DFT results

HSE06 hybrid DFT gives a neutral W<sub>i</sub> center in calcium wolframate (CaWO<sub>4</sub>) [C2/c, monoclinic] (24 atoms/cell) (remark: doubtful) a calculated max. energy gap near E<sub>F</sub> of 2.179 eV.
DD-PBE0 gives Ge<sub>2</sub>HfO<sub>8</sub>Ti [Pm, monoclinic] a calculated max. energy gap near E<sub>F</sub> of 3.926 eV and a calculated energy gap between occupied and unoccupied states of 3.926 eV.
DFT-LDA gives a neutral Ni<sub>Co</sub> center (next to 5 Co, 3 Ge, 3 Ni and 2 Si) in Co<sub>3</sub>GeNiSi [Pmn2<sub>1</sub>, orthorhombic] (24-atom cell, chemical potentials of the pure elements) (remark: doubtful: it includes the strain energy of another functional's geometry) an E<sub>f</sub> of -0.2 eV.
r2SCAN meta-GGA gives AgGaSc<sub>2</sub> [P4/mmm, tetragonal] a lattice parameter a of 3.340 Å and a unit-cell edge length c of 6.933 Å.
r2SCAN meta-GGA predicts that an Ag<sub>Pd</sub> center in PPdSc [P31m, trigonal] (1 out of 9) has a lattice parameter a of 6.605 Å, a unit-cell edge length c of 3.801 Å, a ⟨d<sub>NN</sub>⟩ (dopant site, 12-fold coordination) of 2.856 Å and a relative change in mean atomic volume of 0.679 %.
DFT (PBEsol) gives LaO<sub>6</sub>Ru<sub>2</sub>Sc [R3, rhombohedral] an atomic volume of 12 Å³/atom.
HSE06 hybrid DFT predicts that the (110) surface plane of ordered Hf<sub>0.8</sub>Zr<sub>0.2</sub>C [I4/m, tetragonal] (thickness t = 10.3 Å) has an E<sub>vac</sub> − E<sub>F</sub> of 3.8 eV.
SOGGA11 predicts that Bi<sub>2</sub>CoY<sub>6</sub> [P-62m, hexagonal] has a DOS near E<sub>F</sub> (about ±0.4 eV) of 1.193 states/eV per atom.
LAK gives Ge<sub>3</sub>SeTe<sub>2</sub> [P3m1, trigonal] an electron band mass of 0.20 m0.
r2SCAN meta-GGA gives C<sub>3</sub>GaTi<sub>4</sub> [P6<sub>3</sub>/mmc, hexagonal] a lattice parameter a of 3.080 Å and a unit-cell edge length c of 23.18 Å. Measurements on it find a = 3.06 Å (MAX phase).
r2SCAN meta-GGA gives the (001) surface plane of Ge<sub>3</sub>Pd<sub>2</sub> [Pnma, orthorhombic] (thickness t = 12.6 Å) a γ<sub>surf</sub> of 1.1 J m⁻².
PET-OMat-S+D3(BJ) (machine-learned potential) gives a neutral V<sub>Cd</sub> center in cesium cadmium tribromide (CsCdBr<sub>3</sub>) [P6<sub>3</sub>/mmc, hexagonal] (30-atom cell, chemical potentials of the pure elements) an E<sub>f</sub> of 4.1 eV.
DFT-LDA predicts that a two-dimensional crystal of BiSb<sub>5</sub>Se<sub>6</sub>Te<sub>3</sub> [Cm, monoclinic] (2 monolayers) has a calculated energy gap of 0.5 eV.
v2-sregTM predicts that IrP<sub>8</sub>Rh<sub>3</sub> [P1, triclinic] has a median energy of optical excitations of 3.571 eV.
HSE06+D3 gives Br<sub>6</sub>Li<sub>2</sub>Pd [P-31m, trigonal] a calculated direct band gap of 2.325 eV.
BLYP predicts that Sc2TiO5 [Cmcm] (remark: doubtful: it includes the strain energy of another functional's geometry) has a heat of formation of -3.5 eV/atom.
vdW-DF3-opt1 predicts that InAl3PAs3 [Pmm2] has a calculated max. energy gap near E<sub>F</sub> of 1.275 eV and a calculated energy gap between occupied and unoccupied states of 1.275 eV.
PBEsol+DMFT predicts that Au substituting for Ni in Mg2NiO4 [Imma] (1 in 8) has a largest screened d-shell local moment in the paramagnetic phase of 0.519 μB and a largest instantaneous d-shell moment m<sub>inst</sub> of 1.246 μB.
vdW-DF2 predicts that a film, in (11-20) orientation, of Al<sub>3</sub>CuNi (about 8 Å thick, with indium in place of the outermost aluminum) has an E<sub>vac</sub> − E<sub>F</sub> of 4.5 eV.
DFT (PBEsol) gives a Bi<sub>Ge</sub> center in GeO<sub>8</sub>TiZr<sub>2</sub> [P2, monoclinic] (1 out of 4) a total spin moment m<sub>s</sub> of the cell of 1 μB and a maximum atom-resolved spin moment of 0.140 μB.
HSE06 hybrid DFT gives Cr<sub>2</sub>NbW [P4/mmm, tetragonal] a DOS near E<sub>F</sub> (about ±0.4 eV) of 0.534 states/eV per atom.
TM predicts that Mn<sub>2</sub>Ni<sub>9</sub>Pt [Cmmm, orthorhombic] has a DOS near E<sub>F</sub> (about ±0.4 eV) of 1.059 states/eV per atom, a spin polarisation near the Fermi level of -34.17 % and a maximum atom-resolved spin moment of 3.451 μB.
r2SCAN meta-GGA gives C<sub>3</sub>CdHg<sub>2</sub>N<sub>6</sub> [C2/m, monoclinic] (remark: doubtful: the cell and its end members may not have kept one structure) a formation energy referenced to the R-3m phases of CdCN<sub>2</sub> and HgCN<sub>2</sub> of -0.793 meV atom⁻¹.
HSE06 hybrid DFT predicts that Sc substituting for Zr in ZrNbW4 [F-43m] (1 in 4) has an energy of substitution of 0.2 eV.
DFT (PBEsol) gives NiTi2O5 [Cmcm] a magnetization M of 0.2 Bohr magnetons per atom.
PET-MAD-S 1.6 (machine-learned potential) predicts that CdCu<sub>2</sub>S<sub>4</sub>Si [I-42m, tetragonal] has a lowest q = 0 optical phonon frequency ν<sub>opt</sub> (minus sign if imaginary) of 54.56 cm⁻¹.
r²SCAN+D3(BJ) gives a neutral V<sub>Sb</sub> center (site 1 of 2) in In<sub>3</sub>NPSb [Cm, monoclinic] (36 atoms/cell) a DOS near E<sub>F</sub> (about ±0.4 eV) of 0.096 states/eV per atom.
HSE06 hybrid DFT predicts that Cs<sub>4</sub>HgP<sub>2</sub> [R-3m, rhombohedral] has an atomic volume of 46 Å³/atom.
DFT-LDA gives the (10-11) surface plane of As<sub>2</sub>Mg<sub>2</sub>Y [P-3m1, trigonal] (thickness t = 13.1 Å) (remark: doubtful: it includes the strain energy of another functional's geometry) a γ<sub>surf</sub> of 0.7 J m⁻².
MACE-MPA-0 (machine-learned potential) predicts that As<sub>2</sub>GaIn<sub>2</sub>Sb [I-4m2, tetragonal] has an atomic volume of 30 Å³/atom.
HSE06 hybrid DFT gives a (11-20) film of Pt2Zn4AlSi (about 10 Å thick (on the ordered crystal's own axes)) (remark: doubtful) a DOS near E<sub>F</sub> (about ±0.2 eV) of 0.203 states/eV per atom.
DFT (PBEsol) predicts that InAgCu6Ni4Sn4 [C2/m] has a heat of formation of 0.0 eV/atom.